Calculated properties

Calculations on Co substituting for Al at the coincidence interface of CoAl(110) with Si-terminated 3C-SiC(111) (substituting on the most compressed Al site, one antisite atom per 0.90 nm², matched at 8:11 surface cells, rotated by 12.4°, SiC strained by 3.1% and -3.3%) with r2SCAN (remark: not checked against measurements; an idealized interface, with no sites tried inside the SiC; the host has moments that may be an artifact; the interface was relaxed in a higher electronic state) yield a solute segregation energy, referenced to a substitutional site in bulk CoAl (negative values favour segregation) of -0.34 eV.